Simulation summary

According to RPBE, Ba2Pb2ZrNb3O12 [I4mm] (remark: doubtful: it includes the strain energy of another functional's geometry) has an E_mix (ref. BaPbNb2O6 and BaPbZr2O6, both P4/mmm) of 11.48 meV atom⁻¹.